DFT results

Ag<sub>4</sub>Al (P2<sub>1</sub>3, No. 198) by DFT-r2SCAN -> theoretical E<sub>gap</sub> 0.00 eV